First-principles data

According to r2SCAN+rVV10, rhombohedral GeTe(11-20) covered by RuAl(110) has a minimum distance across the interface d_min of 2.43 Å and an interface dipole Δ of 0.22 eV.
At the DFT-r2SCAN level, the ErAs–Si(100) interface shows an interface energy E_int of 1.44 J/m^2.
According to r2SCAN+rVV10, Pm-3m TiIr3(100) on Fm-3m MgO(100) has a minimum distance across the interface d_min of 2.35 Å and an interface dipole Δ of 1.74 eV.
According to DFT-r2SCAN, ScGa on Si(110) has an interface energy E_int of -0.56 J/m^2.
According to r2SCAN+rVV10, Sr2PdO3(001) covered by Ti3Se4(10-10) (remark: this method failed a lab check: work of separation) has a separation work of 1.64 J/m^2.
At the r2SCAN+rVV10 level, SiC(110) [F-43m] covered by HfTe2(0001) shows a minimum distance across the interface d_min of 3.21 Å and an interface dipole Δ of -0.29 eV.
According to DFT-HSE06, the ZnSnSb2(100)/GaSb(100) heterojunction, fit 2 (remark: not checked against measurements) has a VBM of ZnSnSb2 relative to GaSb of 0.10 eV and a CBM of ZnSnSb2 relative to GaSb of -0.19 eV.
At the r2SCAN+rVV10 with HSE06 band edges level, Li-terminated γ-LiAlO2-type LiAlO2(101) covered by Mo(110) shows a Schottky barrier Φ_n of 1.59 eV.
According to r2SCAN with HSE06 band edges, the Sc3CoC4–Ge(110) interface (remark: this method failed its lab check) has a Schottky barrier Φ_n of 0.54 eV and a Schottky barrier Φ_p of 0.11 eV.
According to DFT-r2SCAN, crystalline TiW on amorphous Al2O3 with 2 O/nm² between them (remark: a learned potential made the glass) has a workfunction of the detached gate metal of 4.524 eV and an unrelaxed work of separation of 2.941 J/m^2.
At the r2SCAN with HSE06 band edges level, AuCu on InGaAs2(001) (remark: this method failed its lab check) shows a Schottky barrier Φ_n of 0.04 eV and a Schottky barrier Φ_p of 0.48 eV.
According to DFT-r2SCAN, the AuZn–AlN(0001) interface has an interface energy E_int of 1.47 J/m^2.
At the r2SCAN with HSE06 band edges level, the La4Rh3–InAs(100) interface (remark: this method failed its lab check) shows a Schottky barrier Φ_n of -0.85 eV and a Schottky barrier Φ_p of 1.09 eV.
According to r2SCAN+rVV10, bcc W(100) covered by monoclinic HfZrO4(001) (remark: this method missed its lab check) has an out-of-plane ε_∞ of the film of 4.78.
At the r2SCAN+rVV10 level, rock salt-type KBr(110) covered by Rh(111) shows a film–substrate separation of 2.71 Å.
According to r2SCAN+rVV10 with HSE06 band edges, Ag2BaSnS4(001) contacted by Ta2Se(001) (remark: this method failed a lab check: a barrier's change between two metals on one substrate) has a Schottky barrier Φ_n of 0.23 eV and a Schottky barrier Φ_p of 1.09 eV.